Simulation summary

crystal  case  functional  remark  result
one boron atom introduced into the amorphous Ru50Ta50 structure  in one cell, at the most stable site, with nearby atoms Ru 2.11, Ru 2.14, Ru 2.19, Ru 2.31, Ta 2.37, Ta 2.46, Ta 2.55, Ta 2.80 Å away, without zero-point energy  PBEsol on rescaled r2SCAN geometries  not checked against measurements; a learned potential made the glass  solution energy at the most stable site per atom, relative to α-rhombohedral B -1.38 eV
the aqueous cleavage of the Si-O bond of SiH(SiH3)2-OH (a cluster model of silicon) by F⁻  3 further explicit waters, etchant at 1 mol/L, associative path  ωB97M-V/C-PCM//B3LYP-D4  this method missed its lab check  G_rel of the product complex (25 °C, reference: infinitely separated reactants) 87.5 kJ/mol
reaction Mo(N(CH3)2)4* → Mo(N(CH3)2)3* + N(CH3)2* on Si-terminated tetragonal MoSi2(112) precovered with 19.4 Mo per nm²  simulation cell of 1.65 nm² in the surface plane  harmonic transition-state theory on optB88-vdW//rev-vdW-DF2  the same calculation in rev-vdW-DF2 missed its lab check on clean surfaces' barriers; may be too fast, as any rise to the separated fragments isn't counted  log₁₀ of the forward rate constant kf (s⁻¹) at 200 °C 10.0; log₁₀ of the forward rate constant kf (s⁻¹) at 300 °C 10.5; log₁₀ of the forward rate constant kf (s⁻¹) at 400 °C 10.8; base-10 logarithm of the reactive sticking coefficient at 300 °C 0.0
O vacancy decorated with 2 H atoms in the interfacial region of amorphous HfO2 on monolayer MoS2  1.1 Å into the a-HfO2 from interface 1  HISS  one site in one model; the defect moves or rebonds away from this site; a lower structure may be missing; not checked against measurements  binding energy of 2 H relative to free atoms (positive = bound), in charge state +2 before and after 4.21 eV